rhombohedral Cr2S3(0001) slab [#148], terminated by half a layer of Cr over 3 S
functional: DFT (r2SCAN)
surface energy: 0.89 J/m2

PdMg2O4(201) slab [#65], terminated by O over Mg2PdO2
functional: DFT (r2SCAN)
surface energy: 1.29 J/m2

Ti4Ge3Si [P21/m], (100) surface, ending in 2 Ti over 2 Ge
functional: DFT (r2SCAN)
surface energy: 1.49 J/m2

NiAs-type VP(10-10) slab, terminated by P over 2 V
functional: DFT (r2SCAN)
surface energy: 1.60 J/m2

Ho4Ba3O9(10-11) slab [#155], terminated by O over O and Ba
functional: DFT (r2SCAN)
surface energy: 1.34 J/m2

Ni2LuSi2(001) slab [#139], terminated by half a layer of Lu over Si
functional: DFT (r2SCAN)
surface energy: 2.07 J/m2

VMnO4(001) slab [#74], terminated by 2 O over V
functional: r2SCAN+U
surface energy: 0.37 J/m2

CoY2C(105) slab [#71], terminated by Y over CoC
functional: r2SCAN+rVV10
surface energy: 1.33 J/m2

NiMnSe2O8(10-12) slab [#164], terminated by O over 2 O
functional: r2SCAN+U
surface energy: 0.27 J/m2

ZnY2S4(110) slab [#62], terminated by 2 S over ZnS2
functional: DFT (r2SCAN)
surface energy: 0.78 J/m2

Ru2P(001) slab [#62], terminated by Ru over P
functional: DFT (r2SCAN)
surface energy: 1.91 J/m2

B6P(10-11) slab [#166], terminated by P over B
functional: DFT (r2SCAN)
surface energy: 2.66 J/m2

HfCu2Sr2S5(20-1) slab [#12], terminated by half a layer of HfS2 over Cu
functional: DFT (r2SCAN)
surface energy: 0.69 J/m2

PrRbTe4(100) slab [#125], terminated by 2 Te over RbPr
functional: r2SCAN+rVV10
surface energy: 0.52 J/m2

Ag4Sc3(001) slab [#139], terminated by Sc over Ag, Ag, Sc and Ag
functional: DFT (r2SCAN)
surface energy: 1.38 J/m2

B20 AlPt(100) slab, terminated by AlPt over AlPt
functional: DFT (r2SCAN)
surface energy: 1.55 J/m2

IrScCaO6(0001) slab [#163], terminated by half a layer of Ca over 3 O
functional: DFT (r2SCAN)
surface energy: 0.72 J/m2

RhMgCa4(001) slab [#15], terminated by Ca over Ca and MgRh
functional: DFT (r2SCAN)
surface energy: 0.73 J/m2

Ti2Si2O7 [C2/m], (110) surface, ending in 2 O over Ti
functional: r2SCAN+U
surface energy: 0.85 J/m2

InSr3P3(001) slab [#62], terminated by Sr over Sr and P
functional: r2SCAN+rVV10
surface energy: 0.69 J/m2

ScYO3(10-12) slab [#194], terminated by half a layer of O over ScO
functional: DFT (r2SCAN)
surface energy: 1.45 J/m2

Ga3Pt5(110) slab [#65], terminated by half a layer of Pt over Ga
functional: DFT (r2SCAN)
surface energy: 1.46 J/m2

PdCrP(10-10) slab [#189], terminated by Cr over P
functional: DFT (r2SCAN)
surface energy: 1.35 J/m2

Y2CSe(10-14) slab [#166], terminated by Y over CSe
functional: DFT (r2SCAN)
surface energy: 0.79 J/m2